Simulation summary

Q: What does r²SCAN+rVV10 give for BaMgF4 (space group Cmcm)?
A: The G is 36 GPa and the E is 91 GPa.
Experimentally, BaMgF4 (orthorhombic, Cmc21) has a shear modulus of 33.18 GPa (293 K, Hill average of single-crystal constants, ultrasonic pulse).

Task: estimate the r²SCAN+rVV10 result for monoclinic RhGa<sub>15</sub>Bi<sub>8</sub>P<sub>8</sub> (space group C2, No. 5).
Answer: average volume per atom 24.7 Å³/atom

Task: estimate the DFT (r2SCAN) result for La2Zn7Ga (space group P4mm).
Answer: formation enthalpy -0.43 eV per atom

Q: What does r²SCAN+rVV10 give for a neutral scandium vacancy (V<sub>Sc</sub>) in rhombohedral YScSe<sub>2</sub> (space group R3m, No. 160) (Sc-rich growth conditions)?
A: The formation energy E<sub>f</sub> is 1.12 eV.

Q: What does r²SCAN+rVV10 give for orthorhombic Sc<sub>3</sub>GeSe<sub>2</sub> (space group Fddd, No. 70)?
A: The magnetic moment per atom is 0.00 μB per atom.

Q: What does DFT (r2SCAN) give for the orthorhombic Zr<sub>2</sub>Cr<sub>4</sub>Si<sub>5</sub> (001) surface (space group Ibam, No. 72) (spin polarisation off)?
A: The work function is 4.02 eV.

Q: What does hybrid DFT (HSE06) give for monoclinic ZnBe<sub>2</sub>S<sub>3</sub> (space group Cc, No. 9)?
A: The calculated electronic band gap is 4.08 eV.

Task: estimate the DFT (r2SCAN) result for Hf3P (space group P42/n) (no spin).
Answer: average volume per atom 18.9 Å³/atom

Task: estimate the DFT (r2SCAN) result for the tetragonal Sc<sub>2</sub>AlH<sub>2</sub> (102) surface (space group I4/mmm, No. 139).
Answer: specific surface energy 1.39 J/m²

Q: What does a fit to the RPA's screening (on r²SCAN's bands) give for monoclinic Ag<sub>2</sub>ZnSiS<sub>4</sub> (space group Pc, No. 7)?
A: The range-separation parameter of the model dielectric function is 1.29 Å⁻¹.

Task: estimate the DFT (r2SCAN) result for the (100) surface of Hf4ZrMnSb2 (space group I4/mcm).
Answer: DFT-r2SCAN adsorption energy of atomic hydrogen -1.16 eV, DFT-r2SCAN adsorption energy of atomic oxygen -3.27 eV and difference in adsorption energies (H minus O) at the r²SCAN level 2.12 eV

Q: What does DFT (r2SCAN) give for spinel CuCr<sub>2</sub>Te<sub>4</sub>?
A: The formation enthalpy is -0.40 eV per atom.

Q: What does the study of a defect (r²SCAN+rVV10, against HSE06's band edges) give for the sodium interstitial (Na<sub>i</sub>) in triclinic TeSe (space group P1, No. 1)?
A: The defect formation energy (DFE) with E<sub>F</sub> at the center of the band gap, under defect-favoring growth conditions is 1.29 eV and the formation energy of the interstitial with the Fermi level at midgap, referenced to the pure element is -0.95 eV.

Task: estimate the r²SCAN (on a learned potential's structures, which DFT didn't relax again where its forces were small, with any size correction from that potential's own relaxations) result for monoclinic BaLa<sub>2</sub>(Te<sub>3</sub>O<sub>8</sub>)(TeO<sub>3</sub>)<sub>2</sub> (space group C2/c, No. 15) (remark: here with no correction for the supercell's size).
Answer: diffusion barrier of interstitial copper along the most favourable path 0.838 eV

Q: What does hybrid DFT (HSE06) give for rhombohedral ZnInPSe (space group R3m, No. 160)?
A: The calculated minimum direct band gap is 1.77 eV and the calculated electronic band gap E<sub>g</sub> with SOC included is 1.70 eV.

Task: estimate the r²SCAN+rVV10 result for the orthorhombic Rb<sub>3</sub>PS<sub>4</sub> (011) surface (space group Pnma, No. 62).
Answer: specific surface energy 0.32 J/m²

Task: estimate the DFT (r2SCAN) result for a neutral Mg vacancy in orthorhombic MgSiN2 (space group Pna21) (Mg-rich).
Answer: formation energy E<sub>f</sub> 6.70 eV

Task: estimate the an optimally tuned hybrid (PBE-based) result for Zn3TeSe2 (space group Cc).
Answer: SR exact-exchange weight from optimal tuning 35.9 % and position variance ⟨r²⟩ − ⟨r⟩² of the tuning Wannier function 3.43 Å²

Task: estimate the r²SCAN+rVV10 result for hexagonal BaAg<sub>3</sub>Zn<sub>2</sub> (space group P6/mmm, No. 191).
Answer: formation enthalpy -0.18 eV per atom

Q: What does r²SCAN+rVV10 give for the tetragonal RaTaO<sub>2</sub>N (112) surface (space group P4/mmm, No. 123)?
A: The specific surface energy is 1.30 J/m².

Task: estimate the DFT (r2SCAN) result for hexagonal YPtAs (space group P6<sub>3</sub>/mmc, No. 194).
Answer: formation enthalpy -1.39 eV per atom

Q: What does r²SCAN+rVV10, against HSE06's band edges give for P on S's site in Ag2CdSiSe3S (space group Cm)?
A: The acceptor level above the VBM is 0.81 eV and the deepest defect transition level, from the nearer of the VBM and CBM is 0.70 eV.

Q: What does hybrid DFT (HSE06) give for triclinic PrB<sub>2</sub>O<sub>4</sub>Cl (space group P-1, No. 2) (remark: 4f levels left out)?
A: The calculated minimum direct band gap is 6.59 eV.

Task: estimate the hybrid DFT (HSE06) result for tetragonal TlDyTe<sub>4</sub> (space group P4/nbm, No. 125) (remark: 4f levels left out).
Answer: calculated minimum direct band gap 1.59 eV and calculated electronic band gap E<sub>g</sub> with SOC included 0.44 eV